First-principles data

| formula | symmetry | theory | lowest zone-center optical phonon frequency (negative if imaginary) [cm⁻¹] |
|---|---|---|---|
| monoclinic Bi4Sb2SeTe8 | Cm, no. 8 | SevenNet-0+D3(BJ) (machine-learned potential) | 26.25 |
| triclinic KCN6O2 | P-1, no. 2 | DFT-PBEsol | 54.17 |
| orthorhombic AlPt2Sc3 | Immm, no. 71 | DFT-PBEsol | 57.38 |
| tetragonal IrTaTi2 | P4/mmm, no. 123 | DFT-PBEsol | 116.6 |